Q: What does DFT (PBE) give for BaZn in #221?
A: The net magnetization is 0.00 μB/atom.

Q: What does r2SCAN+rVV10 give for Ra<sub>2</sub>ZnP<sub>2</sub> in #72?
A: The net magnetization is 0.00 μB/atom.